DFT results

* initially clean bixbyite In2O3(111) after adsorption of 10.1 HCl/nm², removal of one surface atom as H2O(g), 1.78 nm² cell: rev-vdW-DF2//r2SCAN+rVV10 (remark: not checked against measurements; a rebuilt layer, which a real surface needn't reach; an upper bound) removal energy (at the easiest site found, with any ligands taken from the surface) 0.33 eV
* reaction Co(acac)2* → Co(CH3C(O)CHC(CH2)O)(acac)* + H* on Al/Co-terminated CoAl(110), acac: acetylacetonate: r2SCAN+rVV10//rev-vdW-DF2 (remark: the same calculation in rev-vdW-DF2 missed its lab check; may be bound too weakly, as this method favours another spin; the slab's lower magnetic state isn't used) activation barrier from the adsorbed reactant 0.16 eV, energy of the transition state relative to the gas-phase reactant -2.70 eV
* Pt(MeCp)Me3 adsorbed on Si(100)-(2×1), with one OH and one H on each dimer, and every OH on the same side of the row, coverage 0.85 per nm², intact: r2SCAN+rVV10 deformation energy of the surface 0.03 eV, deformation energy of the adsorbate 0.01 eV, interaction energy of the deformed adsorbate and surface -0.68 eV, nonlocal dispersion term of the adsorption energy -0.43 eV
* interstitial hydrogen in amorphous indium zinc oxide (In:Zn = 2:1), 168-atom sample no. 8, Fermi level at the conduction band minimum, against ½H2: HISS (remark: a learned potential made the glass; the activation energy is too high, to judge by measurements; the highest saddle's energy is only estimated; corrected for the glass's own relaxation) lowest formation energy plus long-range migration barrier (charge +1) 0.12 eV
* S substituting for Al at the (101)[010] symmetric tilt grain boundary in θ-CuAl2, 1.08 solute atoms per nm²: PBEsol + Landauer transport (remark: the same calculation in r2SCAN missed its lab check on pure metals' clean boundaries; a lower structure of the clean boundary exists; may not be converged) specific resistance added to the clean boundary's 0.065 fΩ m², specific resistance 0.702 fΩ m², mean electron reflection probability 41.5 %, Landauer conductance per area 0.5915 ×10¹⁵ S/m²
* amorphous phase of InGaZnO4 (270 K/ps quench), In atom (bonded to 4 O and 1 H; to 5 O without the defect; 1.78 Å from the defect) at interstitial H (charge -1; as H on metal; nearest metals Zn at 1.7 Å, In at 1.8 Å, Ga at 2.5 Å, Zn at 3.3 Å and Zn at 3.3 Å): r2SCAN meta-GGA (remark: such values missed their lab check, which had only other elements; a learned potential made the glass; usually not the lowest form at this charge; the sign means little, as η is near 1) quadrupole coupling C_Q of ¹¹⁵In -174 MHz, field-gradient asymmetry η 0.93
* gas-phase dissociation Ir(allyl)(CO)⁻ → Ir(allyl)⁻ + CO: ωB97M-V//ωB97X-D3(BJ) (remark: not checked against measurements) dissociation energy at 0 K 2.95 eV
* Si dangling bond with two Si and one O back bonds near the interface of Si(001) with a HfO2/SiO2 stack, 0.6 Å into the Si from interface 1, the upper (001) face of Si against SiO2, total charge 0, reaction: Si-H + NH3 → Si-NH2 + H2: HISS + transition-state theory with a kT/h prefactor (remark: one path at one site in one model; not checked against measurements) log10 of the zero-point-corrected forward rate per second (at 125 °C) -7.8, log10 of the zero-point-corrected forward rate per second (at 400 °C) 0.9, log10 of the zero-point-corrected reverse rate per second (at 125 °C) -9.4, log10 of the zero-point-corrected reverse rate per second (at 400 °C) 0.0
* otherwise clean Ge(001)-2×1, reaction Cl* + H* → HCl(g) (recombinative desorption) at the two atoms of one dimer (Ge-Cl and Ge-H), 2.56 nm² cell: r2SCAN+rVV10 (remark: not checked against measurements) reaction energy (to the separated products) 1.95 eV, reaction energy (to the adsorbed products, before desorption) 1.63 eV, desorption energy of the gaseous product 0.32 eV
* isolated Kr⁰–Sr⁰ atom pair, lowest electronic state found, relative to the separate atoms: scalar-relativistic PBE0 (remark: not checked against measurements) interaction energy (2.2 Å apart) 3.614 eV, interaction energy (2.4 Å apart) 1.927 eV, interaction energy (2.6 Å apart) 1.074 eV, interaction energy (2.8 Å apart) 0.638 eV, interaction energy (3 Å apart) 0.404 eV, interaction energy (3.25 Å apart) 0.240 eV
* elementary step Mo(CH2CHCHCH2)3* + * → Mo(CH2CHCHCH2)2* + CH2CHCHCH2* on Mo(110): harmonic transition-state theory on optB88-vdW//rev-vdW-DF2 (remark: the same calculation in rev-vdW-DF2 missed its lab check on barriers; the barrier may be far too high, as the path may not begin at the reactant's lowest pose; no saddle, as the path falls straight to the products) log10 of the forward rate constant in s⁻¹ (200 °C) 2.7, log10 of the forward rate constant in s⁻¹ (300 °C) 4.3, log10 of the forward rate constant in s⁻¹ (400 °C) 5.4, log10 of the backward rate constant in s⁻¹ (300 °C, per site at unit coverages) -3.8, log10 of the reaction probability per collision from the gas (300 °C) 0.0
* a rearranged form of amorphous SiO2 with OH, after replacing 1.4 OH per nm² by Cl, 1.45 nm² cell: HSE06//r2SCAN+rVV10 (remark: one patch of a glass that a learned potential made) shift of the vacuum level from the unmodified surface (against the potential deep in the slab) 0.27 eV
* CHC overlayer on C54 TiSi2(131) (mixed Si/Ti termination, a < b < c), 1.11 nm² cell: RPBE//rev-vdW-DF2 (remark: not checked against measurements) mean formation energy per adsorbate (0.9 per nm², against CH4(g) and H2(g)) 3.16 eV, mean formation energy per adsorbate (1.8 per nm², against CH4(g) and H2(g)) 3.15 eV, mean formation energy per adsorbate (2.7 per nm², against CH4(g) and H2(g)) 3.26 eV, mean formation energy per adsorbate (4.5 per nm², against CH4(g) and H2(g)) 3.43 eV, mean formation energy per adsorbate (5.4 per nm², against CH4(g) and H2(g)) 3.53 eV
* AlN(0001) with a mixed 3:1 NH2:NH3 termination, one group on every top Al atom, reaction N-H* + Mo(C6H6)2 → N-Mo(C6H6)(C6H6·H)*, 1.00 nm² cell: r2SCAN+rVV10 (remark: not checked against measurements; a structure isn't fully relaxed; the polar slab has an unscreened field) reaction energy (from the separated reactants to the adsorbed products) 1.67 eV
* aqueous-phase reaction between HCl and SiF2(SiH3)2 forming SiF2Cl(SiH3) and SiH4, undissociated molecules at 1 mol/L in pure water, no explicit solvent: ωB97M-V/C-PCM//B3LYP-D4 (remark: checked against only a few measurements) Gibbs energy of reaction at 25 °C -114.1 kJ/mol
* disilicon dinitride oxide (Si2N2O) (Cmc21, #36), Al atom occupying a Si lattice site, in its lowest form at each charge: HSE06 hybrid DFT (remark: the supercell may bias an open shell's anisotropy; not checked against measurements) transition level above the valence band top at a hydrostatic volume change of -1.5% (+1/0) 0.068 eV, transition level above the valence band top at a hydrostatic volume change of +1.5% (+1/0) 0.028 eV, transition level above the valence band top at -2% biaxial strain in the (001) plane (+1/0) 0.141 eV, transition level above the valence band top at +2% biaxial strain in the (001) plane (+1/0) 0.017 eV, transition level above the valence band top at -1% strain under uniaxial stress along [100] (+1/0) 0.062 eV, transition level above the valence band top at +1% strain under uniaxial stress along [100] (+1/0) 0.028 eV
* wurtzite gallium nitride (P63mc, #186), defect pair of interstitial N and interstitial N, charge +1, spin 1/2, about C1 symmetry, nucleus: N with 1 N at 1.40 Å and 3 Ga at 1.94 to 2.01 Å, 1.4 Å from the atom with the most spin: DD-PBE0 on HSE06 geometries isotropic ¹⁴N hyperfine coupling a -0.73 MHz, axial ¹⁴N hyperfine coupling b (A∥ = a + 2b) 2.48 MHz, quadrupole coupling eQVzz/h of ¹⁴N 4.27 MHz, net spin on the atom (in its Voronoi cell) 0.040 electrons
* amorphous Si3N4 (NH2: 4.3 nm⁻², NH: 4.3 nm⁻²), surface N atom (bonded to 2 Si, and to O of the adsorbate; 1.7 Å below the adsorbate-free surface's top heavy atom) beside intact adsorbed RuO4, coverage 0.86 per nm²: r2SCAN ΔSCF on r2SCAN+rVV10 geometries (remark: its lab check passed, but had no case like this; one small patch, and a learned potential made the glass; the surface is metastable, as it has a lower form; a bond of the surface opens) core-level N 1s binding energy (from the vacuum level of the adsorbate-free surface, calibrated to one measured line) 402.78 eV, core-level N 1s binding-energy shift (relative to the substrate's own line) 1.76 eV, initial-state part of the N 1s shift (relative to the substrate's own line) 2.03 eV, final-state (screening) part of the N 1s shift (relative to the substrate's own line) -0.27 eV
* gaseous FeBr2(CO)4, name: dibromotetracarbonyliron: ωB97M-V//ωB97X-D3(BJ) change in the cation's energy on relaxing from the neutral's geometry -0.43 eV, change in the anion's energy on relaxing from the neutral's geometry -0.66 eV
* unimolecular gas-phase decomposition of the rearranged SiClI3 monocation to SiI3 + Cl⁺: ωB97M-V//ωB97X-D3(BJ) (remark: not checked against measurements) dissociation energy at 0 K 8.05 eV
* Ni(CH3N(CH3)CH2C(CH3)O)* on Al/Ni-terminated NiAl(110): rev-vdW-DF2 Ni-N bond length within the adsorbate 1.99 Å, longest C-N bond length within the adsorbate 1.50 Å
* gaseous CrOBr2, name: dibromooxochromium: ωB97M-V//ωB97X-D3(BJ) change in the anion's energy on relaxing from the neutral's geometry -0.42 eV
* gaseous AlMe(hfac), name: (hexafluoroacetylacetonato)(methyl)aluminium: PBE0-D3(BJ)//ωB97X-D3(BJ) (remark: not checked against measurements; a ground state's spin is unsure) adiabatic electron affinity 1.32 eV, anion vertical detachment energy 1.82 eV
* surface reaction AlCl2F* → AlCl2* + F* on the Al-terminated γ-TiAl(110) surface: harmonic transition-state theory on optB88-vdW//rev-vdW-DF2 (remark: the same calculation in rev-vdW-DF2 missed its lab check on barriers) log10 of the forward rate constant in s⁻¹ (200 °C) 7.0, log10 of the forward rate constant in s⁻¹ (300 °C) 8.1, log10 of the forward rate constant in s⁻¹ (400 °C) 8.9, log10 of the backward rate constant in s⁻¹ (300 °C, per site at unit coverages) 10.9, log10 of the reaction probability per collision from the gas (300 °C) 0.0
* bare Ru(0001) slab, O atom (bonded to H and C, and to Ru of the surface) of intact adsorbed MeOH, coverage 0.99 per nm²: PBEsol ΔSCF on r2SCAN+rVV10 geometries (remark: not checked against measurements) core-level O 1s binding-energy shift (relative to O bonded to H and C in gaseous MeOH, after adding the adsorbate-free surface's work function) -0.95 eV
* amorphous 1:2:1 indium-gallium-zinc oxide, In atom (bonded to 5 O and 1 H; to 6 O without the defect; 2.05 Å from the defect) at an O vacancy holding one H (charge -1; as H on metal; the missing O was bonded to 2 In and 1 Ga; nearest metals Ga at 1.6 Å, In at 1.9 Å, In at 2.3 Å, In at 3.2 Å and Zn at 3.3 Å): HSE06 on r2SCAN geometries (remark: such values missed their lab check, which had only other elements; a learned potential made the glass; metals trap two of the electrons, and in HSE06 such forms are almost never as stable as charge +1) quadrupole coupling C_Q of ¹¹⁵In -144 MHz
* one Cu atom in Ta(110) (substitutional site, top surface layer): RPBE on rescaled rev-vdW-DF2 geometries (remark: the same calculation in rev-vdW-DF2 missed its lab check on pure metals) substitution energy (Cu taken from solid Cu, Ta returned to solid Ta) 0.00 eV, segregation energy (from the like site 4.6 Å deep, negative if this site is favored) -0.62 eV
* cerium-doped tetragonal-phase HfO2 (P42/nmc), doping level 12.5% of cation sites, clamped to the polar phase's (001) plane at +2% biaxial strain, in its own lowest orientation, one quasi-random Hf28Ce4O64 cell: DFT-LDA (remark: not checked against measurements; the tetragonal cell is distorted, and is tetragonal only on average) shortest edge of the pseudocubic cell 5.102 Å, middle edge of the pseudocubic cell 5.133 Å, longest edge of the pseudocubic cell 5.322 Å
* gas-phase abstraction Ru(cymene)(tmm) + H → Ru(cyclo[C(CH(CH3)2)CHCHC(CH2)CHCH])(tmm) + H2, cymene: p-cymene, tmm: trimethylenemethane: transition-state theory with Eckart tunneling on ωB97M-V//ωB97X-D3(BJ) (remark: not checked against measurements) log10 of the rate constant in cm³ molecule⁻¹ s⁻¹ (100 °C, high-pressure limit) -14.8, log10 of the rate constant in cm³ molecule⁻¹ s⁻¹ (200 °C, high-pressure limit) -14.1, log10 of the rate constant in cm³ molecule⁻¹ s⁻¹ (300 °C, high-pressure limit) -13.6, log10 of the rate constant in cm³ molecule⁻¹ s⁻¹ (400 °C, high-pressure limit) -13.2
* gas-phase dissociative electron attachment e⁻ + SiI(OMe)3 → SiI(OMe)2⁻ + OCH3: r2SCAN-D4//ωB97X-D3(BJ) (remark: not checked against measurements) thermochemical threshold energy at 0 K 2.59 eV
* zinc blende aluminum arsenide, I atom occupying an As lattice site: r2SCAN with HSE06 band edges (remark: a charge may not be stable; such peaks were too low in GaN) emission peak if radiative (hole capture at charge +1) 1.07 eV
* gas-phase ion-pair formation e⁻ + BH2(OEt) → BH(OEt)⁺ + H⁻ + e⁻: ωB97M-V//ωB97X-D3(BJ) (remark: not checked against measurements) thermochemical threshold energy at 0 K 9.73 eV